Calculated properties

1. amorphous indium gallium zinc oxide with an atomic ratio of In:Ga:Zn = 1:1:4, 8 non-hydroxyl O atoms (those within 4 Å of the defect) at interstitial H (charge -1; as a hydroxyl; nearest metals Zn at 2.5 Å, Zn at 2.5 Å, In at 2.7 Å, Zn at 2.7 Å and Zn at 2.8 Å): r2SCAN (remark: not checked against measurements; a learned potential made the glass; metals trap two of the electrons, and in HSE06 such forms are almost never as stable as charge +1; includes a lasting rearrangement of the glass; without the cell's charged background, about 0.2 eV higher per unit of positive charge) initial-state contribution to the mean oxygen 1s binding-energy shift from the same atoms in the absence of the defect -0.36 eV
2. the gas-phase protolysis SiH2Cl2 + PH3 → PH2SiHCl2 + H2: PW6B95-D3(BJ)//ωB97X-D3(BJ) ΔH of reaction at 298 K -13.0 kJ/mol